Calculated properties

Task: estimate the LAK on r2SCAN geometries result for an O atom (bonded to 1 In, 1 Ga and 2 Zn; 3.10 Å from the defect) at an O vacancy holding one H (charge -1; as H on metal; the missing O was bonded to 2 In, 1 Ga and 1 Zn; nearest metals Zn at 1.7 Å, Ga at 1.7 Å, In at 2.0 Å, In at 2.3 Å and Zn at 3.2 Å) in amorphous InGaZnO4 (cooled at 3 K/ps) (remark: such values missed their lab check; a learned potential made the glass; it may ionize in a larger cell; metals trap two of the electrons, and in HSE06 such forms are almost never as stable as charge +1).
Answer: quadrupole coupling C_Q of ¹⁷O 2.84 MHz